First-principles data

DFT (r2SCAN) predicts that the (110) face of Ti2Ru5Al3 in P2/m (thickness t = 5.5 Å) has an electronic DOS in a window of about ±0.2 eV centered on the Fermi energy of 0.640 states/eV per atom. DFT (r2SCAN) gives the (10-11) face of Au6AgSn8 in R-3 (thickness t = 13.1 Å) (remark: doubtful) an electronic DOS in a window of about ±0.2 eV centered on the Fermi energy of 0.358 states/eV per atom.